Computed values

formula  system  theory  remark  E_ads before reaction (negative = bound) [eV]  reaction energy with reactants and products at infinite separation [eV]  pre-desorption reaction energy E_rxn (vs. separated reactants) [eV]  energy cost of releasing the product molecule from the surface into the gas phase [eV]
α-cristobalite SiO2(101) with 4.9 single silanols per nm²  reaction O-GeH3* + NH3 → O-GeH2(NH2)* + H2 (co-reactant's ligand exchange; following O-H* + Ge2H6 → O-GeH3* + GeH4; the grafted Ge is bonded to one O of the surface; GeH3 = germyl), 1.63 nm² cell  HSE06-D3(BJ)//r2SCAN+rVV10 with a ωB97M-V cluster correction  not checked against measurements  -0.65  -0.31  -0.37  0.06